Task: estimate the rev-vdW-DF2 result for Ge2In2O5 (P-3m1) (on the lattice of Ge2Ga2O5) (remark: doubtful).
Answer: m_e* 0.20 m_e

In experiments on unstrained WO3 (P21/c), the electron mass is 0.9 m_e (298 K, approximate value).
Task: estimate the PBE result for WO3 (Pm-3m) (-1% biaxial strain in the (001) plane) (remark: doubtful).
Answer: m_e* 0.24 m_e

Task: estimate the PBEsol result for Cd5MgS5Se (P31m).
Answer: m_e* 0.14 m_e

Q: What does GLLB-SC give for TiGeO4 (Pmmm) (+2% uniaxial strain along [100], other dimensions held)?
A: The m_e* is 0.45 m_e.

Task: estimate the PBE result for ZnWO4 (P2/c) (-1% biaxial strain in the (100) plane) (remark: doubtful).
Answer: m_e* 1.31 m_e

Task: estimate the PBE result for LiGaS2 (R3m).
Answer: m_e* 0.20 m_e

Q: What does GFN1-xTB (tight binding) give for WSe3 (P4/ncc) (-3% biaxial strain in the (001) plane, other dimensions held) (remark: doubtful: it relaxed to a cell whose proportions differ from the given one's by over 8%)?
A: The m_e* is 0.62 m_e.

Task: estimate the PBEsol result for ordered Hf0.75Zr0.25O2 (Pm-3m).
Answer: m_e* 0.84 m_e